cubic AsIn in No. 216, substitutional zirconium on the indium site, charge state +1
functional: r2SCAN
Zr displacement from the ideal lattice site: 0.00 Å